TaNbO5 (space group Pmn2_1), -1.5% (010) biaxial strain / PBEsol / longest center-to-vertex distance in the Nb coordination polyhedron 2.183 Å / strain along the (010) plane normal 0.976 %